| compound | symmetry | case | method | remark | result |
|---|---|---|---|---|---|
| amorphous In-Ga-O with In:Ga = 1:2 | - | In atom (bonded to 5 O; 3.57 Å from the defect) at an O vacancy holding two H (charge +2; as one H on metal and a hydroxyl; the missing O was bonded to 2 Ga; nearest metals Ga at 1.8 Å, Ga at 2.0 Å, Ga at 2.7 Å, In at 3.3 Å and In at 3.5 Å) | HSE06 on r²SCAN geometries | such values missed their lab check, which had only other elements; a learned potential made the glass | QCC C_Q for In-115 -260 MHz |
| lone cesium atom on a free-standing one-layer 1T-ZrS₂ membrane with two S vacancies, one in each face and as near each other as possible | - | at the transition state for passing through | r²SCAN+rVV10 | - | out-of-plane distance from the centre plane of the sheet 0.10 Å; Bader charge on the Cs atom 0.75 e; Cs magnetic moment (Hirshfeld) 0.01 Bohr magnetons; spin moment of the whole cell (N↑ − N↓) 1 Bohr magnetons; r_min(Cs–S) 3.08 Å; r_min(Cs–Zr) 3.29 Å |
| carborundum | P6₃mc, #186 | Si-site N at the Si-core 30° partial (Shockley type, basal plane), 4H polytype, Burgers vector 1/3⟨1-100⟩, line along ⟨11-20⟩, glide plane (0001), core structure: glide set, with its core atoms paired along the line, one defect per 12.3 Å of line | DFT (r2SCAN) | not checked against measurements | charge transition level ε(+1/0) at the dislocation core, relative to the bulk VBM 0.95 eV; charge transition level ε(0/-1) at the dislocation core, relative to the bulk VBM 1.67 eV; +1/0 charge-state transition energy in the bulk crystal, away from the dislocation, referenced to the bulk valence band edge 1.33 eV; 0/-1 charge-state transition energy in the bulk crystal, away from the dislocation, referenced to the bulk valence band edge 1.83 eV |
| amorphous In-Ga-Zn-O (In:Ga:Zn = 2:1:3) | - | Zn atom (bonded to 4 O; 3.66 Å from the defect) at an O vacancy with one H 3.6 Å away (charge -1; as H on metal; the missing O was bonded to 1 In, 2 Ga and 1 Zn; the metals nearest to the vacant site are Ga at 1.3 Å, In at 1.7 Å, Zn at 2.7 Å, Ga at 3.1 Å and Zn at 3.3 Å) | LAK on r²SCAN geometries | such values missed their lab check; a learned potential made the glass; metals trap two of the electrons, and in HSE06 such forms are almost never as stable as charge +1 | ⁶⁷Zn NQCC (C_Q) 27.2 MHz |
| amorphous In-Ga-O with In:Ga = 2:1 | - | Ga atom (neighbours O at 1.83, 1.87, 1.88 and 1.88 Å; nearest metal In at 3.07 Å; 2.28 Å from the defect) at an O vacancy (charge +2; the missing O was bonded to 2 In and 2 Ga; nearest metals Ga at 2.3 Å, Ga at 2.3 Å, In at 2.4 Å, In at 2.4 Å and In at 3.6 Å) | HSE06 on r²SCAN geometries | such values missed their lab check; a learned potential made the glass; the sign means little, as η is near 1 | NQCC C_Q for Ga-71 19.4 MHz; electric field gradient asymmetry parameter 0.93 |
| N₅Ta₄ | I4/m, #87 | manganese on the nitrogen site, the lowest of the inequivalent sites, rich limits set by the pure elements or spontaneous vacancies, ignoring other compounds | RPBE on r²SCAN geometries | not checked against measurements | defect formation energy of dissolved Mn, Ta-rich chemical potentials, bulk Mn reference 1.02 eV; defect formation energy of dissolved Mn, N-rich chemical potentials, bulk Mn reference 2.44 eV |
| three-N-backbonded Ga dangling bond plus NH₂ near the interface between SiO₂ and the polar faces of GaN | - | 0.6 Å into the GaN from interface 1, the Ga face, (0001), of GaN against SiO2 | DFT (r2SCAN) | one site in one model; the passivant also bonds to other atoms; its depth differs with its charge; this method missed its lab check | bond length N-H (q = 0) 1.017 Å; harmonic N-H stretch frequency at charge 0 3473 1/cm; anharmonic N–H stretching frequency, charge state 0 3323 1/cm; harmonic N-D bond-stretching wavenumber, charge state q = 0 2538 1/cm; anharmonic N–D stretching-mode wavenumber (q = 0) 2457 1/cm |
| Cl on O's site in amorphous InGaZnO4 of low density (5.53 g/cm³) | - | at an O site originally bonded to Ga at 1.86 Å, Zn at 1.94 Å, In at 2.32 Å, In at 2.40 Å | DFT (r2SCAN) | a learned potential made the glass; not checked against measurements; one site in one model; includes a lasting rearrangement of the glass; a lower form of another sort isn't counted | Fermi level, counted upwards from the conduction band minimum, at which the ion takes two electrons and parts into a neutral O vacancy and a distant ion (charge +1) 0.31 eV |
| monoclinic zirconium(IV) oxide | P2₁/c, #14 | niobium–fluorine defect pair (Nb_Zr–Fᵢ), charge -2, spin 1, about C1 symmetry, nucleus: Zr with 7 O at 2.08 to 2.25 Å, 3.51 Å from the atom with the most spin | r²SCAN on HSE06 geometries | hardly checked against measurements for such a metal; the isotropic part is numerically unsure by about 3 MHz; the isotropic part lacks core polarization; in a test radical the isotropic part was over 25% off the all-electron value | isotropic hyperfine parameter a for zirconium-91 -3.10 MHz |
| Zn-doped GaP (F-43m, 7.7×10²⁰ cm⁻³, 3.12% of Ga sites substituted) | - | periodic array of neutral dopants, at the undoped r2SCAN lattice, no spin-orbit coupling | TASK on r²SCAN geometries | the same calculation in HSE06 missed its lab check | free-hole optical mass m_opt 0.442 m₀; Drude plasma frequency 1.55 eV |
| oxygen vacancy near the a-HfO₂/a-Al₂O₃ interface | - | 3.0 Å into the amorphous HfO2 from interface 1, at a site bonded to 3 Hf | HISS | one site in one model; shallow levels aren't counted; a lower structure may be missing | energetically favored charge state with the Fermi level at the top of the valence band of amorphous HfO₂ 2 e; equilibrium defect charge in the n-type limit, E_F = E_C of amorphous HfO₂ 0.00 e |
| (2×1) reconstruction of clean Si(001) | - | band of the Sn-H stretch of SnH3 bonded to Ge (one mode per cell) at the reacting site after the step SnH4(g) → SnH3* + H* (at neighbouring atoms of two dimers in one row (bare Ge and bare Ge)), 2.4 nm² cell | DFT (PBEsol) | the product may have lower forms | mean length of the bonds involved in the stretch 1.713 Å |
| H₃O⁺-assisted cleavage of the Sc–N bond by HF in water for the ScF₂(H₂O)-NHSc(OH)₂(H₂O) cluster model of ScN | - | 3 further explicit waters, etchant at 1 mol/L, its parts already together, a path on which the metal first binds the new group | ωB97M-V/C-PCM//B3LYP-D4 | this method missed its lab check; includes the metal's uptake of water; the metal may hold too few waters; forms with a further bridge, which can be much lower, were left out | Gibbs energy change ΔG for forming the prereaction complex from the separated reactants at 25 °C -199.7 kJ/mol; Gibbs energy of activation Δ‡G for TS1 measured from the isolated reactants (formation of the Sc-F bond, 25 °C) -160.6 kJ/mol; ΔG of the intermediate vs. separated reactants (bond intact, new ligand other than H2O on the metal, 25 °C) -228.0 kJ/mol; relative Gibbs energy of TS2 (Sc-N cleavage and H transfer, 25 °C, separated reactants = 0) -169.4 kJ/mol; G_rel of the product complex (25 °C, reference: infinitely separated reactants) -307.1 kJ/mol |
| transition state in the aqueous cleavage of the Si-O bond of Si(C(CH3)3)(CH3)2-OSiH3 (a cluster model of a silylated oxide or low-k film) by H3PO4 | - | 3 further explicit waters, etchant at 1 mol/L, direct path with no adduct; at this point: Si-O forms, Si-O breaks and 3 H transfers | ωB97M-V/SMD//B3LYP-D4 | - | WBI of the Si–O bond to the leaving group 0.46; IAO partial charge of the central Si 1.46 e; IAO charge on the leaving O -0.85 e; Si-O Wiberg bond order (forming bond) 0.17 |
| wurtzite zinc monoxide | P6₃mc, #186 | tellurium on the oxygen site, charge +1, spin 1/2, about C1 symmetry | DD-PBE0 on HSE06 geometries | - | summed spin population Σρ(O) 0.34 electrons; summed spin population Σρ(Te) 0.52 electrons; summed spin population Σρ(Zn) 0.14 electrons |
| SiHCl₃ + SiF₄ → SiCl₃F + SiHF₃ (gas-phase ligand exchange) | - | - | ωB97X-D3(BJ) | - | Δ_rS(298 K, 1 bar) 11.5 J/(mol K); zero-point energy correction to the reaction enthalpy -0.6 kJ/mol |
| ruthenium monosilicide | Pm3̄m, #221 | vacancy-mediated aluminum diffusion, on Ru's site, paired with a vacancy of Ru | optB86b-vdW on r²SCAN geometries | not checked against measurements; an upper bound; activation energies built on it missed their lab check | migration barrier in all three dimensions 3.60 eV; highest saddle-point energy for solute jumps, relative to the most stable solute–vacancy pair 1.19 eV |
| hydrolysis of the In–As bond in the InAs cluster model In(OH)₂(H₂O)-AsH₂ by H2O in aqueous solution | - | 1 further explicit water, in pure water, hydrolysis | LC-ωPBE-D3(BJ)/SMD//B3LYP-D4 | this method missed its lab check; the change with temperature is unreliable; the metal has fewer neighbors than in many solids, so may react far more easily than its film; the metal may hold too few waters; ωB97M-V's barriers on metals are below measured ones | log₁₀(k_TST/s⁻¹) per bond (pure H₂O, 80 °C) -1.3; log₁₀(k_TST/s⁻¹) per bond (pure H₂O, 160 °C) 0.0 |
| diamond (111) (H-terminated apart from the reacting site) | - | reaction H(g) + SiH3* → SiH2* + H2(g) (abstraction by a radical) at a surface C atom, a neighbouring C bears H, 0.88 nm² cell | ωB97M-V//r²SCAN+rVV10 with a CCSD(T) cluster correction | r2SCAN+rVV10 missed its lab check on barriers | E_a (relative to the adsorbed state) -0.05 eV; transition state energy with respect to the isolated reactants 0.02 eV; reverse reaction barrier relative to the adsorbed product state 0.75 eV; maximum uphill energy along the full pathway through desorption, from any state to any later one 0.07 eV |
| the aqueous cleavage of the Ge-Ge bond of Ge(GeH3)3-GeH3 (a cluster model of germanium) by acid hydrolysis with H3O⁺ | - | 3 further explicit waters, etchant at 1 mol/L, an alternative to the lowest path found, dissociative path | LC-ωPBE-D3(BJ)/SMD//B3LYP-D4 | this method missed its lab check; rough, as a constrained structure stands in for a saddle; ωB97M-V's barriers for Ge and SiGe are far above those from measured etch rates | ΔG‡(25 °C, largest rise from reactants or any earlier minimum) 198.0 kJ/mol |
| ceric oxide | Fm3̄m, #225 | fluorite-type structure, in tension along [100], other stresses relaxed | RPBE | past the first instability in r2SCAN | true tensile stress at 37.5% strain 62.1 GPa; true tensile stress at 40% strain 63.2 GPa; true tensile stress at 42.5% strain 63.6 GPa; true tensile stress at 45% strain 63.7 GPa; true tensile stress at 47.5% strain 63.5 GPa; true tensile stress at 50% strain 63.4 GPa |
| the aqueous equilibrium [Ce(H2O)8]³⁺ + C7H3NO4²⁻ ⇌ [Ce(C7H3NO4)(H2O)6]⁺ + 2 H2O | - | ligand, in any protonation state: dipicolinate | ωB97M-V/SMD//B3LYP-D4 with no outer waters | this method missed its lab check; the method's mean absolute error on like measurements is 9.3 log units | log10 K_assoc at T = 25 °C 19.7; standard Gibbs free energy of reaction at 25 °C -112.7 kJ/mol |
| ordered Mg₀.₁₂₅Zn₀.₈₇₅Se | F4̄3m, #216 | gallium on the magnesium site, an ordered alloy | DFT (r2SCAN) | - | Bader charge of the Ga atom in charge state +1 1.12 e |
| clean (110)-oriented NiAl surface | - | Cl atom (bonded to Nb, and to Al of the surface; one of 4 alike) of intact adsorbed NbCl5, coverage 1.08 per nm² | RPBE ΔSCF on r²SCAN+rVV10 geometries | its lab check passed, but had no case like this | binding energy of the Cl 2p3/2 photoemission line (zero at the Fermi level, calibrated using one measured line) 198.53 eV |
| surface reaction N₂H₄(ads) → 2 NH₂(ads) on Ru(0001) with CH₃ preadsorbed at a coverage of 5.9 nm⁻² | - | 1.02 nm² cell | RPBE//rev-vdW-DF2 | - | activation barrier relative to the adsorbed reactant 0.32 eV; reverse activation energy relative to the separately adsorbed products 2.07 eV; change in transition-state energy from the clean surface, with both energies relative to the gas 0.52 eV |
| Pt(CH₃)₂(CO)···CH₃CH₂I precursor complex on the gas-phase oxidative-addition pathway to Pt(C₂H₅)(CH₃)₂I(CO) | - | singlet | ωB97X-D3(BJ) | - | entropy minus the summed entropies of the isolated reactants, all at 1 bar and 298 K -174.6 J/(mol K); overall charge on the first reactant's atoms by Hirshfeld (stockholder) partitioning -0.22 e |
| carbon diffusion along the CSL heterointerface of Cu(111) and Ti(0001) | - | matched at 4:3 surface cells, rotated by 30°, Ti strained by -0.6% and -0.6% | DFT (PBEsol) | the same calculation in r2SCAN missed its lab check; an idealized interface; the defect probably lies lower away from the interface | energy barrier for interstitial carbon migration parallel to [1̄01] 0.25 eV; energy barrier for interstitial carbon migration parallel to [12̄1] 0.25 eV |
| polar Pca2₁ ZrO₂ with cation-site Al and anion-site Cl fractions of 6.25% and 3.12% respectively | - | stress-free, one quasi-random Zr30Al2O62Cl2 cell, uniform polarization reversal with oxygen crossing the cation planes, through Pbcm | HSE06 on r²SCAN+rVV10 geometries | not checked against measurements | polarization reversal barrier 153.8 meV per formula unit |
| the aqueous cleavage of the Si-C bond of Si(OH)3-CH3 (a cluster model of a low-k organosilicate) by water | - | 4 further explicit waters, in pure water, direct path with no adduct | ωB97M-V/C-PCM//B3LYP-D4 | this method missed its lab check | Gibbs energy change ΔG for forming the prereaction complex from the separated reactants at 25 °C 13.6 kJ/mol; relative Gibbs energy of the TS referenced to separated reactants (Si–O bond forms, Si–C bond breaks, 2 H transfers, 25 °C) 213.4 kJ/mol; G_rel of the product complex (25 °C, reference: infinitely separated reactants) -71.3 kJ/mol |
| a-HfO₂ with OH at 6.7 per nm², then fluorine-substituted (F for OH, 6.7 per nm²) | - | recoil ejection of HfF from the surface, kick along the outward normal to the group HfF as a whole with ligands that it shared with its neighbours, which has 4 Hf-O, 2 Hf-F and 1 F-Hf bonds to the surface and whose Hf lies 3.49 Å below the highest atom, 1.19 nm² cell at 0 K, one trajectory after a recoil of 25.7 eV, the departing fragment being the kicked atoms with any ligands that hung on them, less any that have broken away | r²SCAN molecular dynamics | a learned potential made the glass | inward force on the departing fragment at 10.27 fs 7.23 eV/Å; inward force on the departing fragment at 21.75 fs 8.52 eV/Å; inward force on the departing fragment at 34.23 fs 7.20 eV/Å; inward force on the departing fragment at 47.89 fs 1.95 eV/Å; inward force on the departing fragment at 61.44 fs 6.44 eV/Å; inward force on the departing fragment at 78.47 fs 5.63 eV/Å |
| 4H-SiC (P63mc) with Tl on 6.25% of the C sites (3.0×10²¹ cm⁻³) | - | periodic array of neutral dopants, site beside 4 Si (hexagonal), at the undoped r2SCAN lattice, site symmetry 3m, no spin-orbit coupling | HSE06 on r²SCAN geometries | not checked against measurements; the structure may be peculiar to so small a cell; another form is close in energy, and other methods may prefer it | computed mean energy of the lowest dopant-induced gap band relative to the valence-band maximum 0.44 eV; computed bottom of the lowest-lying impurity band within the bandgap, relative to the VBM -0.02 eV; computed upper edge of the lowest in-gap impurity band above the VBM 0.63 eV; percent occupancy of the lowest impurity band in the forbidden gap 100 %; localisation on the Tl atom of the lowest in-gap impurity band 15 %; Tl neighbor projection of the lowest in-gap impurity band 31 % |
| Ir(EtCp)(cod) adsorbed on Ir(211) precovered with 1.1 (EtCp) per nm² | - | 1.82 nm² cell, cod: 1,5-cyclooctadiene | rev-vdW-DF2 | the layer rearranges into a higher form than its reference, and a lower one may exist; an adsorbate's ring lies on the surface, and has nearly left its metal; the search may have missed a lower arrangement of the layer | shortest iridium-iridium bond from adsorbate to surface 2.70 Å; shortest C–Ir bond length between adsorbate and surface 2.06 Å; maximum C-C bond length within the adsorbate 1.54 Å; maximum Ir-C bond length within the adsorbate 2.21 Å |